Within PBE, titanium dioxide (Pnma, No. 62) (ε_biax = -1% in the (010) plane) is found to have a calculated E_gap of 2.88 eV. In the lab, unstrained TiO2 (phase not stated) shows a band gap of 3.0 eV (bulk).

Within PBE0, ordered Mg₀.₅Zn₀.₅O (R3̄m, No. 166) (uniaxial strain ∥ [112̄0]: +1.5%) is found to have a calculated E_gap of 4.76 eV. When Mg0.5Zn0.5O (alloy) is measured, the band gap is 4.5 eV (film, metastable solid solution).